- Nb₂Mo₃ [R3̄m, rhombohedral]: r2SCAN+SOC calculated band-gap energy 0.00 eV
- hafnium monosulfide [P6₃/mmc, hexagonal], constrained to the TiS lattice: DFT (r2SCAN) electrical resistivity at 300 K 26.7 μΩ cm
- Zr₂VN₃ [Amm2, orthorhombic], constrained to the Nb₂VN₃ lattice: DFT (r2SCAN) electronic density of states near the Fermi level (within about 0.2 eV) 0.431 states/eV per atom, directionally averaged bare plasma frequency 3.377 eV, (ρλ)_avg over directions 16.14 10⁻¹⁶ Ω m²
- In2Sb2SeSTe4 [P2/m]: r2SCAN+D3(BJ) mean In-site bond distance (CN = 6) 2.923 Å
- Mg₂AgGaTe₄ [I4̄2m, tetragonal]: hybrid DFT (HSE06) unit-cell edge length a 6.440 Å, c 12.48 Å, D_calc 4.727 g cm⁻³, mean distance to the closest neighbouring atom 2.699 Å, shortest Mg–neighbor distance in the first coordination shell 2.790 Å, maximum first-shell bond length around magnesium 2.790 Å
- AlGa₃P₂AsSb [Pmm2, orthorhombic]: SCAN (remark: doubtful) effective mass of electrons 0.18 m_e
- In4PBi3 [P-43m], on the lattice of In4AsBi3: DFT (r2SCAN) mean distance to the closest neighbouring atom 2.761 Å, mean P-site bond distance (CN = 4) 2.663 Å
- HfSH₂ [R3m, rhombohedral]: DFT (r2SCAN) enthalpy of formation -1.01 eV/atom